Simulation summary

DFT-PBEsol run on wurtzite-structure Al0.83Sc0.17N with 6.25% anion-site occupancy by oxygen and 2.08% charge-compensating metal-site vacancies, zero stress, one Al39Sc8N45O3 special quasirandom structure (SQS) (remark: not checked against measurements) finished: a = 3.189 Å, cell parameter c = 4.977 Å
DFT-r2SCAN run on random hcp Ru0.833Mo0.167 alloy finished: a = 2.725 Å, lattice constant c = 4.302 Å, mean Mo-Mo bond distance = 2.771 Å, ⟨r_Mo-Ru⟩, mean bond length = 2.696 Å, mean Ru-Ru bond distance = 2.692 Å